First-principles data

rhombohedral ZrBi2SrO6 (R3, rhombohedral) by r2SCAN shifted to the HSE06 gap => optical absorption edge at 1 μm⁻¹ (direct transitions only) 4.29 eV, calculated excess of the optical onset over the energy gap 0.07 eV, optical absorption edge at 10 μm⁻¹ (direct transitions only) 4.33 eV, direct contribution to the absorption coefficient at 589 nm 0.00 per μm, theoretical maximum power conversion efficiency of a 0.5 μm thick solar cell from direct absorption 0.0 %
CsRbGa2Cl8 (R-3) by r2SCAN+rVV10 shifted to the HSE06 gap => optical absorption edge at 1 μm⁻¹ (direct transitions only) 6.28 eV, calculated excess of the optical onset over the energy gap 0.06 eV, optical absorption edge at 10 μm⁻¹ (direct transitions only) 6.67 eV, direct contribution to the absorption coefficient at 589 nm 0.00 per μm, theoretical maximum power conversion efficiency of a 0.5 μm thick solar cell from direct absorption 0.0 %
orthorhombic AgCs2Cl3 (Pnma, orthorhombic) by r2SCAN+rVV10 shifted to the HSE06 gap => optical absorption edge at 1 μm⁻¹ (direct transitions only) 4.66 eV, calculated excess of the optical onset over the energy gap 0.10 eV, optical absorption edge at 10 μm⁻¹ (direct transitions only) 5.37 eV, direct contribution to the absorption coefficient at 589 nm 0.00 per μm, theoretical maximum power conversion efficiency of a 0.5 μm thick solar cell from direct absorption 0.0 %
monoclinic yttrium manganate (P21/m, monoclinic) by r2SCAN+U shifted to the HSE06 gap => optical absorption edge at 1 μm⁻¹ (direct transitions only) 3.70 eV, calculated excess of the optical onset over the energy gap 0.19 eV, optical absorption edge at 10 μm⁻¹ (direct transitions only) 3.74 eV, direct contribution to the absorption coefficient at 589 nm 0.00 per μm, theoretical maximum power conversion efficiency of a 0.5 μm thick solar cell from direct absorption 0.5 %